Simulation summary

Q: What does r2SCAN give for Y2CoCrO6 in R-3?
A: The total magnetic moment per atom is 0.30 μ_B/atom.

Task: estimate the r2SCAN result for Au2AgIn2Sn in R3m (biaxially strained by -3.6% in the (0001) plane, cell otherwise fixed).
Answer: density of states within about 0.2 eV of the Fermi energy 0.300 states/eV per atom and average in-plane stress (σ_xx + σ_yy)/2 (tensile > 0) -7.341 GPa

Q: What does PBEsol give for LaLuCu2O6 in R32?
A: The enthalpy of formation is -2.05 eV atom⁻¹.

Task: estimate the HSE06 result for CaMn2O5 in Pmmn (under uniaxial strain of +2% in the [001] direction).
Answer: total magnetic moment per atom 0.00 μ_B/atom

Q: What does HISS give for C5H5BrClN in Pca21 (at 0.5 GPa)?
A: The electron effective mass m* is 2.68 mₑ.

Q: What does r2SCAN give for NiAu2CuSn4 in C2/m?
A: The calculated band gap is 0.00 eV.

Task: estimate the evGW@r²SCAN result for ordered In0.1Ga0.1Al0.8As0.4P0.6 in Pm.
Answer: calculated minimum direct band gap 2.102 eV

Q: What does r2SCAN give for Y3Sb2Bi in P-3m1?
A: The calculated band gap is 0.00 eV.

Q: What does r²SCAN-L give for HfV2N in P4/nmm?
A: The density of states within about 0.2 eV of the Fermi energy is 0.910 states/eV per atom.

Task: estimate the HSE06 result for BeCuGaSe3 in Cc (+0.5% biaxial strain in the (001) plane).
Answer: calculated band gap 2.11 eV

Q: What does rVV10 give for Ta4MoSSe9 in R3m?
A: The cell volume per atom is 22.2 Å^3/atom.

Task: estimate the HSE06 result for Co6LiZnGa4 in I4/mmm.
Answer: density of states within about 0.4 eV of the Fermi energy 0.284 states/eV per atom